[HSE06 on r2SCAN geometries] In-Ga-Zn oxide (amorphous, 5:1:6 metal atomic ratio), In atom (bonded to 5 O; to 6 O without the defect; 2.56 Å from the defect) at an O vacancy (charge 0; the missing O was bonded to 3 In; nearest metals In at 1.5 Å, In at 2.2 Å, In at 2.6 Å, In at 3.5 Å and Zn at 3.5 Å) (remark: such values missed their lab check, which had only other elements; a learned potential made the glass; includes a lasting rearrangement of the glass; the sign means little, as η is near 1): ¹¹⁵In C_Q = 293 MHz
[r²SCAN] amorphous InGaO_x (In/Ga = 3/1), In atom (bonded to 5 O at 2.09 to 2.23 Å), sample 5, generated by quenching, no defect introduced (remark: such values missed their lab check, which had only other elements; a learned potential made the glass): ¹¹⁵In C_Q = 121 MHz, asymmetry parameter of the nuclear quadrupole interaction = 0.34
[HSE06 on r2SCAN geometries] In-Ga-Zn oxide (amorphous, 4:1:1 metal atomic ratio), In atom (bonded to 6 O; 2.80 Å from the defect) at interstitial H (charge +1; as a hydroxyl; nearest metals In at 2.7 Å, Zn at 2.7 Å, Zn at 2.8 Å, In at 2.8 Å and In at 2.9 Å) (remark: such values missed their lab check, which had only other elements; a learned potential made the glass): ¹¹⁵In C_Q = 180 MHz
[r²SCAN] amorphous InZnO_x (In/Zn = 1/3), In atom (bonded to 5 O; to 6 O without the defect; 2.17 Å from the defect) at an O vacancy holding one H (charge -1; as H on metal; the missing O was bonded to 1 In and 3 Zn; nearest metals Zn at 1.5 Å, Zn at 1.9 Å, In at 2.2 Å, Zn at 2.7 Å and Zn at 2.9 Å) (remark: such values missed their lab check, which had only other elements; a learned potential made the glass; it may ionize in a larger cell; metals trap two of the electrons, and in HSE06 such forms are almost never as stable as charge +1): ¹¹⁵In C_Q = -265 MHz, asymmetry parameter of the nuclear quadrupole interaction = 0.18
[r²SCAN] In-Ga-Zn oxide (amorphous, 2:1:1 metal atomic ratio), In atom (bonded to 6 O; 3.85 Å from the defect) (the lower in coupling of 2 such) at an O vacancy holding two H (charge 0; as two H on metals; the missing O was bonded to 3 In; nearest metals In at 1.9 Å, In at 2.1 Å, In at 2.3 Å, In at 3.1 Å and Ga at 3.4 Å) (remark: such values missed their lab check, which had only other elements; a learned potential made the glass): ¹¹⁵In C_Q = 123 MHz, asymmetry parameter of the nuclear quadrupole interaction = 0.58
[r²SCAN] amorphous InZnO_x (In/Zn = 2/1), In atom (bonded to 6 O at 2.03 to 2.59 Å), sample 4, generated by quenching, no defect introduced (remark: such values missed their lab check, which had only other elements; a learned potential made the glass): ¹¹⁵In C_Q = -351 MHz, asymmetry parameter of the nuclear quadrupole interaction = 0.58
[HSE06 on r2SCAN geometries] In-Ga-Zn oxide (amorphous, 1:1:2 metal atomic ratio), In atom (with a share of the trapped electrons; neighbours O at 2.22, 2.26 and 2.29 Å; H at 2.09 Å; nearest metal Zn at 2.74 Å; 2.09 Å from the defect) at an O vacancy holding one H (charge -1; as H on metal; the missing O was bonded to 1 In, 1 Ga and 1 Zn; nearest metals Ga at 1.7 Å, In at 2.2 Å, Zn at 2.4 Å, Zn at 3.1 Å and Zn at 3.2 Å) (remark: such values missed their lab check, which had only other elements; a learned potential made the glass; it may ionize in a larger cell; metals trap two of the electrons, and in HSE06 such forms are almost never as stable as charge +1; the sign means little, as η is near 1): ¹¹⁵In C_Q = -226 MHz, asymmetry parameter of the nuclear quadrupole interaction = 0.91
[r²SCAN] In-Ga-Zn oxide (amorphous, 5:1:3 metal atomic ratio), In atom (bonded to 5 O; to 6 O without the defect; 2.34 Å from the defect) at an O vacancy (charge 0; the missing O was bonded to 2 In and 2 Zn; nearest metals Zn at 1.6 Å, Zn at 1.7 Å, In at 2.0 Å, In at 2.3 Å and Ga at 3.3 Å) (remark: such values missed their lab check, which had only other elements; a learned potential made the glass; the structure isn't a minimum in HSE06): ¹¹⁵In C_Q = -160 MHz, asymmetry parameter of the nuclear quadrupole interaction = 0.60
[r²SCAN] In-Ga-Zn oxide (amorphous, 2:3:1 metal atomic ratio), In atom (bonded to 6 O; 3.82 Å from the defect) at interstitial H (charge -1; as a hydroxyl; nearest metals Zn at 2.4 Å, Ga at 2.6 Å, In at 2.7 Å, In at 2.8 Å and Ga at 3.0 Å) (remark: such values missed their lab check, which had only other elements; a learned potential made the glass; it may ionize in a larger cell; metals trap two of the electrons, and in HSE06 such forms are almost never as stable as charge +1): ¹¹⁵In C_Q = -85 MHz, asymmetry parameter of the nuclear quadrupole interaction = 0.88
[HSE06 on r2SCAN geometries] amorphous InZnO_x (In/Zn = 1/5), In atom (bonded to 5 O; to 6 O without the defect; 2.39 Å from the defect) at an O vacancy holding one H (charge +1; as H on metal; the missing O was bonded to 2 In and 2 Zn; nearest metals Zn at 2.0 Å, In at 2.2 Å, Zn at 2.3 Å, In at 2.4 Å and In at 2.8 Å) (remark: such values missed their lab check, which had only other elements; a learned potential made the glass): ¹¹⁵In C_Q = 168 MHz
[LAK on r2SCAN geometries] In-Ga-Zn oxide (amorphous, 2:1:2 metal atomic ratio), In atom (bonded to 5 O; 3.87 Å from the defect) at interstitial H (charge +1; as a hydroxyl; nearest metals Ga at 2.4 Å, Zn at 2.4 Å, Ga at 2.9 Å, Zn at 3.0 Å and In at 3.3 Å) (remark: such values missed their lab check, which had only other elements; a learned potential made the glass): ¹¹⁵In C_Q = 211 MHz
[LAK on r2SCAN geometries] In-Ga-Zn oxide (amorphous, 1:3:2 metal atomic ratio), In atom (bonded to 5 O; 2.65 Å from the defect) at interstitial H (charge -1; as a hydroxyl; nearest metals Zn at 2.4 Å, Ga at 2.4 Å, In at 2.7 Å, Zn at 2.8 Å and Zn at 2.8 Å) (remark: such values missed their lab check, which had only other elements; a learned potential made the glass; metals trap two of the electrons, and in HSE06 such forms are almost never as stable as charge +1): ¹¹⁵In C_Q = -269 MHz
[r²SCAN] amorphous InZnO_x (In/Zn = 1/1), In atom (bonded to 5 O; 3.36 Å from the defect) at an O vacancy holding one H (charge -1; as H on metal; the missing O was bonded to 1 In and 2 Zn; nearest metals Zn at 1.8 Å, In at 2.4 Å, Zn at 2.4 Å, In at 3.4 Å and Zn at 3.7 Å) (remark: such values missed their lab check, which had only other elements; a learned potential made the glass; it may ionize in a larger cell; metals trap two of the electrons, and in HSE06 such forms are almost never as stable as charge +1): ¹¹⁵In C_Q = 117 MHz, asymmetry parameter of the nuclear quadrupole interaction = 0.75
[LAK on r2SCAN geometries] amorphous In-Ga-Zn oxide (In:Ga:Zn = 3:2:1), In atom (bonded to 6 O; 3.72 Å from the defect) at an O vacancy holding one H (charge -1; as H on metal; the missing O was bonded to 1 In, 1 Ga and 1 Zn; nearest metals In at 1.7 Å, Ga at 1.8 Å, Ga at 2.7 Å, Ga at 3.1 Å and In at 3.7 Å) (remark: such values missed their lab check, which had only other elements; a learned potential made the glass; metals trap two of the electrons, and in HSE06 such forms are almost never as stable as charge +1; includes a lasting rearrangement of the glass): ¹¹⁵In C_Q = 122 MHz
[LAK on r2SCAN geometries] low-density a-InGaZnO4 model with ρ = 5.53 g·cm⁻³, In atom (bonded to 6 O; 3.98 Å from the defect) at an O vacancy with one H 2.5 Å away (charge -1; as H on metal; the missing O was bonded to 4 In; the metals nearest to the vacant site are In at 1.9 Å, In at 2.0 Å, In at 2.5 Å, In at 2.7 Å and Ga at 3.6 Å) (remark: such values missed their lab check, which had only other elements; a learned potential made the glass; metals trap two of the electrons, and in HSE06 such forms are almost never as stable as charge +1; includes a lasting rearrangement of the glass): ¹¹⁵In C_Q = 173 MHz
[HSE06 on r2SCAN geometries] In2O3 with an amorphous structure, In atom (bonded to 4 O; 3.12 Å from the defect) at interstitial H (charge -1; as H on metal; nearest metals In at 1.9 Å, In at 2.8 Å, In at 2.8 Å, In at 3.1 Å and In at 3.5 Å) (remark: such values missed their lab check, which had only other elements; a learned potential made the glass; usually not the lowest form at this charge): ¹¹⁵In C_Q = -206 MHz